Simulation summary

According to r2SCAN meta-GGA, an O atom (bonded to 2 In, 1 Ga and 1 Zn; 2.62 Å from the defect) at an O vacancy holding one H (charge -1; as H on metal; the missing O was bonded to 2 In and 1 Zn; nearest metals In at 1.9 Å, In at 2.0 Å, In at 2.6 Å, Ga at 3.2 Å and Ga at 3.3 Å) in amorphous InGaZnO4 (cooled at 270 K/ps) (remark: such values missed their lab check; a learned potential made the glass; metals trap two of the electrons, and in HSE06 such forms are almost never as stable as charge +1; includes a lasting rearrangement of the glass) has a quadrupole coupling C_Q of ¹⁷O of 2.87 MHz and a field-gradient asymmetry η of 0.87.

According to r2SCAN meta-GGA, an O atom (bonded to 1 In and 3 Zn; 2.96 Å from the defect) at an O vacancy holding one H (charge +1; as H on metal; the missing O was bonded to 1 In, 1 Ga and 2 Zn; nearest metals Ga at 1.7 Å, Zn at 2.1 Å, In at 2.5 Å, Zn at 2.8 Å and Zn at 3.5 Å) in amorphous oxide with a metal composition of In:Ga:Zn = 4:2:3 (remark: such values missed their lab check; a learned potential made the glass) has a quadrupole coupling C_Q of ¹⁷O of 1.91 MHz and a field-gradient asymmetry η of 0.12.

At the HSE06 on r²SCAN geometries level, an O atom (bonded to 3 Ga at 1.91 to 1.95 Å) in Ga2O3 (amorphous) (non-defective cell, melt-quench realization 2) (remark: such values missed their lab check; a learned potential made the glass) shows a quadrupole coupling C_Q of ¹⁷O of 4.94 MHz.

According to HSE06 on r²SCAN geometries, an O atom (bonded to 2 In and 1 Ga; 3.63 Å from the defect) at an O vacancy (charge 0; the missing O was bonded to 2 In and 1 Ga; nearest metals Ga at 1.5 Å, In at 1.7 Å, In at 2.7 Å, Ga at 3.1 Å and Ga at 3.2 Å) in a-InGaO (In:Ga = 1:1) (remark: such values missed their lab check; a learned potential made the glass) has a quadrupole coupling C_Q of ¹⁷O of 6.40 MHz.

At the HSE06 on r²SCAN geometries level, an O atom (bonded to 3 In at 2.04 to 2.36 Å) in amorphous In-Ga-Zn oxide (In:Ga:Zn = 3:1:2) (defect-free, quenched sample 2) (remark: such values missed their lab check; a learned potential made the glass) shows a quadrupole coupling C_Q of ¹⁷O of 5.40 MHz.

At the r2SCAN meta-GGA level, an O atom (bonded to 2 In, 1 Ga and 1 Zn; 3.56 Å from the defect) at interstitial H (charge +1; as a hydroxyl; nearest metals Zn at 2.3 Å, In at 2.6 Å, Ga at 2.7 Å, In at 2.7 Å and In at 2.9 Å) in amorphous oxide with a metal composition of In:Ga:Zn = 4:1:1 (remark: such values missed their lab check; a learned potential made the glass; includes a lasting rearrangement of the glass) shows a quadrupole coupling C_Q of ¹⁷O of 3.41 MHz and a field-gradient asymmetry η of 0.73.

At the r²SCAN with semicore states level, an O atom (bonded to 3 In at 2.05 to 2.14 Å) in amorphous In-Ga-Zn oxide (In:Ga:Zn = 2:2:1) (defect-free, quenched sample 2) (remark: such values missed their lab check; a learned potential made the glass) shows a quadrupole coupling C_Q of ¹⁷O of 3.32 MHz.

At the HSE06 on r²SCAN geometries level, an O atom (bonded to 2 In and 1 Zn; 2.93 Å from the defect) at an O vacancy holding one H (charge +1; as H on metal; the missing O was bonded to 1 Ga and 3 Zn; nearest metals Zn at 1.7 Å, Zn at 1.9 Å, Zn at 2.1 Å, Ga at 2.7 Å and In at 3.5 Å) in amorphous oxide with a metal composition of In:Ga:Zn = 1:2:1 (remark: such values missed their lab check; a learned potential made the glass) shows a quadrupole coupling C_Q of ¹⁷O of 6.03 MHz.